Computed values

[HSE06-D3(BJ)//r2SCAN+rVV10] Si(111) covered with adsorbed hydrogen, reaction BCl3(g) + H* → BCl2* + HCl(g) (exchange with a surface group; the two bonds swap partners) at a surface Si atom, in-plane supercell area of 1.15 nm² (remark: not checked against measurements): adsorption energy before reaction (negative if bound) = -0.34 eV, reaction energy (from the separated reactants to the separated products) = 0.47 eV, reaction energy (from the separated reactants to the adsorbed products, before desorption) = 0.27 eV, desorption energy of the gaseous product = 0.20 eV